First-principles data

compound & symmetry & theory & O 2p PDOS per atom integrated over occupied states & VBM-referenced center of mass of the occupied O 2p partial DOS [eV] \\
\hline
Ag$_2$BaSiO$_4$ & I$\bar{4}$2m, No. 121 & r²SCAN & 5.2 & -3.79 \\